Calculated properties

thermal ALD of Rh on Rh(211) from Rh(C2H4)2(acac), then H2, doses: 10 Pa for 2 s then 100 Pa for 10 s, with 5 s purges, acac: acetylacetonate by a mean-field microkinetic model on optB88-vdW//rev-vdW-DF2 (worse than guessing on published processes) (remark: this model missed its lab check; every site acts as a step edge in the model; the model has no sink for the precursor's carbon, so any that stays limits growth; saturation is unsure, as dense layers rebuild the surface; no growth of Rh, with solid C favoured; that may be false, as this functional puts deposition too far uphill; the cycles swing, perhaps falsely, and their mean is taken) => net growth per cycle (GPC) of Rh at 100 °C 0.13 atoms/nm²
MFM capacitor at V = 0 (film: Pca21 ZrO$_{2}$ (001), both electrodes: TiB$_{2}$ (0001) with Ti termination), t$_{FE}$ = 8 cation layers, TiB$_{2}$ (AlB$_{2}$ type) strained to the FE, abrupt interfaces, single domain, P referenced to Fm-3m fluorite by TASK on r2SCAN+rVV10 geometries (remark: not checked against measurements; the film became distorted at an interface) => out-of-plane electric field E$_{z}$ inside the film (negative if antiparallel to P) -2.7 MV/cm
layered hexagonal GaN alloyed with Mg and Zr (8.33% and 8.33% of the cation sublattice, respectively), flat layers imposed, Ga$_{40}$Mg$_{4}$Zr$_{4}$N$_{48}$ SQS supercell, one configuration, coherent with wurtzite (0001) at 0% biaxial strain by r2SCAN+rVV10 => V per cation 22.48 Å³, axial ratio 1.538, σ$_{∥}$ (mean in-plane stress, tensile positive) -18.2 GPa
elementary step H$_{2}$* → 2H* on Ir(211) with an O precoverage of 9.1 × 10¹⁴ atoms/cm², 1.09 nm² surface supercell by harmonic transition-state theory on rev-vdW-DF2 (remark: this method missed its lab check on clean surfaces' barriers; the layer has a lower arrangement that the search missed; the search may have missed a lower arrangement of the layer; the saddle is mainly another motion than the bond's breaking) => decadic logarithm of the reactive sticking coefficient at 300 °C in the absence of blocking by the layer -1.1
hafnium(IV) silicate (I4$_{1}$/amd), Al$_{Si}$–Va$_{O}$ complex, defect charge of +1 by r²SCAN (remark: such values missed their lab check) => O 1s binding energy shift relative to defect-free bulk in the initial-state approximation (single atom 1.7 Å from the defect centre) 0.04 eV, average change in oxygen 1s binding energy from its perfect-crystal value for 2 atoms 1.9 Å from the defect center (initial-state approximation) -0.71 eV, average change in oxygen 1s binding energy from its perfect-crystal value for 2 atoms 3.0 Å from the defect center (initial-state approximation) 0.30 eV, O 1s binding energy shift relative to defect-free bulk in the initial-state approximation (single atom 3.2 Å from the defect centre) 0.61 eV, average change in oxygen 1s binding energy from its perfect-crystal value for 2 atoms 3.3 Å from the defect center (initial-state approximation) 0.49 eV, O 1s binding energy shift relative to defect-free bulk in the initial-state approximation (single atom 3.4 Å from the defect centre) 0.59 eV
MoP (P-6m2), N migration by the interstitial mechanism, in the slowest direction, along [001] by RPBE + harmonic transition-state theory on rescaled r2SCAN geometries and vibrations (remark: not checked against measurements; most of the impurity would be trapped at vacancies, so a measured diffusivity would be lower) => log₁₀ D (D in m²/s) at 100 °C -36.2, log₁₀ D (D in m²/s) at 400 °C -22.6, log₁₀ D (D in m²/s) at 800 °C -16.3, diffusion activation energy Q (from the slope of the Arrhenius plot at 400 °C) 2.26 eV, log10 of the diffusion pre-exponential factor D$_{0}$ (m²/s) at 400 °C -5.7
ZrO$_{2}$:(Sc,V) in the polar Pca2₁ phase, on 3.12% and 3.12% of cation sites respectively, stress-free, Zr$_{30}$ScVO$_{64}$ SQS supercell, one configuration by HSE06 on r2SCAN+rVV10 geometries (remark: not checked against measurements) => computed E$_{g}$ (counting any defect levels) 3.2 eV
4H-SiC (P63mc), C on Si's site next to Cl on C's site, 4H polytype, charge 0, spin 1/2, on the hexagonal site of C and the quasi-cubic site of Si, about Cs symmetry, nucleus: C with 4 Si at 1.83 to 1.91 Å, 1.83 Å from the atom with the most spin, mean of 2 alike by HSE => smallest-magnitude principal value of the ¹³C hyperfine tensor 21.3 MHz, ¹³C hyperfine tensor eigenvalue with the second-largest absolute value 21.5 MHz, ¹³C hyperfine principal value A$_{zz}$ (largest in magnitude) 27.9 MHz, core-polarization correction to the ¹³C Fermi-contact hyperfine coupling -0.42 MHz
zinc monoselenide, Au$_{Zn}$, spin state with total moment 1 μB for defect charge 0 and 0 μB for defect charge -1 by HISS => ΔQ (0/-1) 3.04 amu^½ Å, largest single-atom relaxation between charge states 0 and -1 0.12 angstrom
GaN (P63mc), cleavage through a sheet of interstitial Li in the (10-10) plane, wurtzite structure, 1.51 Li per nm² or 1 per 4 primitive cells of the plane, neutral cell, cut between atomic planes 1.84 Å apart, with Ga and N outermost on both sides by r²SCAN => largest magnetic moment on any atom after complete rigid separation 0.07 Bohr magnetons
bare Ru(0001), band of the rock of CH3 bonded to Si (the higher in wavenumber of 2 such; one mode per cell) at the reacting site after the step SiMe3* → SiMe2* + Me* (earlier: SiMe3(NMe2) dissociates at its bond to NMe2), 1.0 nm² cell by r2SCAN+rVV10 (remark: not checked against measurements; the product may have lower forms) => IR band intensity per simulation cell (electric field along the surface normal) 16 km/mol
interface-adjacent O vacancy for o-Hf$_{0.5}$Zr$_{0.5}$O$_{2}$(100) on a-Al$_{2}$O$_{3}$, d = 2.3 Å from interface 1 into a-Al$_{2}$O$_{3}$, local coordination 3 × Al by HSE (remark: one site in one model; a metastable level; a lower structure may be missing; this method missed its lab check) => (+2/+1) charge transition level above the VBM of orthorhombic Hf$_{0.5}$Zr$_{0.5}$O$_{2}$ 4.59 eV, thermodynamic (+2/+1) charge-state transition level below the CB minimum of orthorhombic-phase Hf$_{0.5}$Zr$_{0.5}$O$_{2}$ 0.98 eV, +2/+1 trap level above the valence band edge of amorphous Al$_{2}$O$_{3}$ 4.17 eV, thermodynamic transition level (+2/+1), energy below the conduction band minimum of amorphous Al$_{2}$O$_{3}$ 1.26 eV
As on Al's site near the interface of Al2O3 on cation-terminated In0.5Ga0.5As(001), 1.5 Å into the amorphous Al2O3 from interface 1, the upper cation-terminated (001) face of In0.5Ga0.5As against Al2O3, at a site bonded to 4 O, Fermi level at the VBM of In0.5Ga0.5As, against grey As and fcc Al by HSE (remark: one site in one model; includes a wider rearrangement of the stack; not converged with the cell's size; a hybrid's energy for a metal is a doubtful reference; not checked against measurements) => E^f (q = -2) 7.07 eV
MgF2(110), reaction Mg(N2H4)* + 2 F* → Mg vacancy + MgF2(N2H4)(g) at a top Mg atom (originally bonded to 5 F), 1.58 nm² cell by rev-vdW-DF2//r2SCAN+rVV10 (remark: not checked against measurements) => energy cost of releasing the etch product from the surface into the gas phase 6.09 eV
InSb(110) surface without adsorbates, reaction AsH3(g) → AsH2* + H* (dissociative adsorption; AsH2 goes to the In atom and H to the Sb atom) at two bonded surface atoms (bare In and bare Sb), surface cell area 1.80 nm² by transition-state theory on ωB97M-V//r2SCAN+rVV10 (remark: r2SCAN+rVV10 missed its lab check on barriers) => log10(rate/s⁻¹) per free site from the gas at 1 Torr, 300 °C -5.5, log10(rate/s⁻¹) per free site from the gas at 1 Torr, 400 °C -4.2, log10(rate/s⁻¹) per free site from the gas at 1 Torr, 500 °C -3.3, common logarithm of the rate constant in s⁻¹ for the adsorbed reactant to cross the barrier at 300 °C -0.6, common logarithm of the rate constant in s⁻¹ for the adsorbed reactant to cross the barrier at 400 °C 1.3, common logarithm of the rate constant in s⁻¹ for the adsorbed reactant to cross the barrier at 500 °C 2.7
bilayer of MoSiGeN4 (N-Si-N-Mo-N-Ge-N from the bottom) in AbBcBbA CbBaBbC stacking, sites labeled bottom to top, uppercase for anions and lowercase for cations by optB86b-vdW (remark: not checked against measurements) => E$_{VBM}$ − E$_{vac}$ (top side) -5.906 eV, conduction band minimum relative to the top vacuum level -5.045 eV
ZrSiO4 (I41/amd), Cu on Si's site by DD-RSH-CAM => Cu–O nearest-neighbour bond length for charge +1 1.76 angstrom, Cu dopant offset from the lattice site at q = +1 0.50 angstrom, Cu–O nearest-neighbour bond length for charge 0 1.77 angstrom, Cu dopant offset from the lattice site at q = 0 0.58 angstrom, Cu–O nearest-neighbour bond length for charge -1 1.78 angstrom, Cu dopant offset from the lattice site at q = -1 0.03 angstrom
elementary step IrF$_{6}$* → IrF$_{5}$* + F* on the Si-precovered (7.6 per nm²) Si-terminated IrSi(011) surface, axes b < a < c, 1.57 nm² surface supercell by optB88-vdW//rev-vdW-DF2 (remark: the same calculation in rev-vdW-DF2 missed its lab check on clean surfaces' barriers; the surface itself rearranges; the clean surface's value is doubtful; further bonds break past the saddle; it binds differently on the clean surface) => TS energy shift, covered minus clean surface, gas-referenced -1.67 eV
surface reaction N(CH$_{3}$)$_{2}$(ads) → CH$_{3}$NCH$_{2}$(ads) + H(ads) on Co/Si-terminated CoSi(100) with 12.8 Si adatoms per nm², 1.17 nm² surface supercell by rev-vdW-DF2 (remark: this method missed its lab check on clean surfaces' barriers; the surface itself rearranges; the barrier may be too high, as the path starts above the reactants' lowest state) => transition-state energy relative to the separately adsorbed products 1.33 eV
Fe_4/O-TiN(111) (full O layer on the next N sites), non-reacted adsorption configuration by RPBE (remark: the same calculation in r2SCAN+rVV10 missed its lab check; an idealized termination) => energy difference between heaped or upright and flat-lying structures (former minus latter) -0.12 eV
non-crystalline In-Ga oxide of metal composition In:Ga = 1:5, O atom (bonded to 3 Ga; 3.24 Å from the defect) at interstitial H (charge -1; as a hydroxyl; nearest metals Ga at 2.6 Å, Ga at 2.6 Å, Ga at 2.8 Å, Ga at 2.8 Å and In at 3.0 Å) by r²SCAN (remark: such values missed their lab check; a learned potential made the glass; the structure isn't a minimum in HSE06; metals trap two of the electrons, and in HSE06 such forms are almost never as stable as charge +1; includes a lasting rearrangement of the glass; the sign means little, as η is near 1) => C_Q(¹⁷O) 3.94 MHz, quadrupole asymmetry parameter η 0.97
Cd-doped wurtzite ZnS with Cd on 41.7% of cation sites, stress-free, Zn$_{28}$Cd$_{20}$S$_{48}$ SQS supercell, one configuration by r2SCAN+rVV10 => Zn effective coordination number 4.0, mean bond distance of Zn to its bonded neighbours 2.343 angstrom, Cd effective coordination number 4.0, mean bond distance of Cd to its bonded neighbours 2.515 angstrom, S effective coordination number 3.9, mean bond distance of S to its bonded neighbours 2.399 angstrom
amorphous In-Ga-Zn oxide (In:Ga:Zn = 4:1:1), O atom (bonded to 2 Ga and 1 Zn; to 2 Ga and 2 Zn without the defect; 2.63 Å from the defect) at an O vacancy (charge +2; the missing O was bonded to 2 In and 1 Ga; nearest metals In at 2.0 Å, Ga at 2.1 Å, In at 2.7 Å, Zn at 3.1 Å and Ga at 3.1 Å) by r²SCAN (remark: not checked against measurements; a learned potential made the glass; without the cell's charged background, about 0.2 eV higher per unit of positive charge; with the core hole its sign may differ) => O 1s binding energy shift in the initial-state approximation, relative to the O mean in the pristine film -0.06 eV, initial-state O 1s core-level binding energy shift relative to the same atom in the defect-free structure 0.14 eV
amorphous phase of In-Ga-Zn-O with 1:4:1 cation stoichiometry, O atom (bonded to 1 In and 2 Ga; 3.37 Å from the defect) at an O vacancy holding two H (charge 0; as two H on metals; the missing O was bonded to 1 In, 1 Ga and 2 Zn; nearest metals Zn at 1.9 Å, Zn at 2.0 Å, In at 2.2 Å, Ga at 2.3 Å and Ga at 3.6 Å) by r²SCAN (remark: not checked against measurements; a learned potential made the glass; includes a lasting rearrangement of the glass; with the core hole its sign may differ) => O 1s binding energy shift in the initial-state approximation, relative to the O mean in the pristine film 0.13 eV, initial-state O 1s core-level binding energy shift relative to the same atom in the defect-free structure 0.01 eV
the reaction Al(CH3)ClI* → AlClI* + CH3* on Al/Cu-terminated η2-CuAl(001) (axes b < c < a) by rev-vdW-DF2 (remark: this method puts whole depositions too far uphill) => reaction energy relative to isolated adsorbed species, without coadsorbate interactions 0.20 eV
low quartz (silicon(IV) oxide), Ge$_{Si}$–Va$_{O}$ complex, spin state with total moment 1 μB for defect charge +1 and 0 μB for defect charge 0, metastable form of the defect at charge +1 by HSE (remark: one charge is never the lowest (negative U); such energies were too low in their lab check) => vertical emission energy for radiative capture of an electron by the defect in charge state +1 4.46 eV, vertical excitation energy from the VBM to the defect level, initial charge state +1 3.37 eV
fluorinated wurtzite ZnO(10-10), with 11.9 F per nm², ligand transfer F* + SiF3Cl → Cl* + SiF4, which hands Cl to a top Zn atom (originally bonded to 4 F and 1 O), 1.34 nm² cell by transition-state theory on ωB97M-V//r2SCAN+rVV10 (remark: r2SCAN+rVV10 missed its lab check on barriers; a higher saddle may lie on the way; other bonds change too; the saddle covers only a later part of the step; the saddle may be that of another motion; the surface is metastable, as it has a lower form) => log10(rate/s⁻¹) per free site, from the gas at 1 Torr and 150 °C 2.4, log10(rate/s⁻¹) per free site, from the gas at 1 Torr and 250 °C 1.7, log10(rate/s⁻¹) per free site, from the gas at 1 Torr and 350 °C 1.3, decadic logarithm of the reaction rate constant in s⁻¹ for an intermediate passing over the barrier at 150 °C 5.8, decadic logarithm of the reaction rate constant in s⁻¹ for an intermediate passing over the barrier at 250 °C 7.3, decadic logarithm of the reaction rate constant in s⁻¹ for an intermediate passing over the barrier at 350 °C 8.3
Si(100)-(2×1) surface with all dimers doubly occupied by H (one per dimer atom), one impact of a neutral 5 eV H atom, polar angle 0°, aim 0.1 Å from highest Si, trajectory clearing H at 1.4 Å above the top by 0.58 Å and Si at the top by 0.10 Å, T$_{slab}$ = 0 K, at F$_{max}$ on the projectile by r2SCAN+rVV10 on r2SCAN geometries (remark: not checked against measurements; one trajectory, not a mean) => system potential energy measured from that of the unperturbed target and the free projectile 2.52 eV
non-crystalline Ga-Zn oxide of metal composition Ga:Zn = 1:2, Ga atom (bonded to 4 O; 2.89 Å from the defect) at interstitial H (charge -1; as a hydroxyl; nearest metals Zn at 2.2 Å, Zn at 2.4 Å, Zn at 2.4 Å, Zn at 2.4 Å and Zn at 2.7 Å) by r²SCAN (remark: not checked against measurements; a learned potential made the glass; metals trap two of the electrons, and in HSE06 such forms are almost never as stable as charge +1; includes a lasting rearrangement of the glass; without the cell's charged background, about 0.2 eV higher per unit of positive charge; with the core hole its sign may differ) => Ga 1s binding energy shift in the initial-state approximation, relative to the Ga mean in the pristine film -0.35 eV, initial-state Ga 1s core-level binding energy shift relative to the same atom in the defect-free structure -0.01 eV
gaseous Si(OMe)3(OiPr), name: isopropoxytrimethoxysilane by binary-encounter-Bethe (BEB) theory on G0W0 levels//ωB97X-D3(BJ) (remark: not checked against measurements) => total ionization cross section at an incident electron energy of 100 eV 26.8 Å², total ionization cross section at an incident electron energy of 200 eV 21.9 Å², total ionization cross section at an incident electron energy of 500 eV 13.1 Å², total ionization cross section at an incident electron energy of 1000 eV 8.01 Å²
Si–O bond cleavage in Si(OSiH$_{3}$)$_{2}$(OH)-OH (a cluster model of SiO$_{2}$) by H$_{2}$PO$_{4}$⁻ in aqueous solution, 3 additional explicit H₂O, etchant at 1 mol L⁻¹, associative reaction path by ωB97M-V/SMD//B3LYP-D4 (remark: this method missed its lab check) => gas-phase electronic energy component of the Gibbs free energy of activation at 25 °C -138.6 kJ mol⁻¹, contribution of implicit solvation to the free energy of activation at 25 °C 122.5 kJ mol⁻¹, zero-point correction to the Gibbs free energy barrier at 25 °C 2.8 kJ mol⁻¹, thermal correction to ΔH‡ at 25 °C (ZPE not included) -2.7 kJ mol⁻¹, ΔG‡ − ΔH‡ at 25 °C (entropic term, −TΔS‡) 63.0 kJ mol⁻¹
aqueous Al–N oxidation reaction between Br$_{2}$ and the Al(OH)$_{2}$(H$_{2}$O)–NH$_{2}$ molecular cluster model of AlN, with 3 extra water molecules treated explicitly, 1 mol L⁻¹ etchant, oxidation via a multistep mechanism by B3LYP-D4/C-PCM (remark: this method missed its lab check; the metal has fewer neighbors than in many solids, so may react far more easily than its film; the metal may hold too few waters; ωB97M-V's barriers on metals are below measured ones) => free energy rise between the two structures that determine the ωB97M-V barrier (25 °C) 92.6 kJ mol⁻¹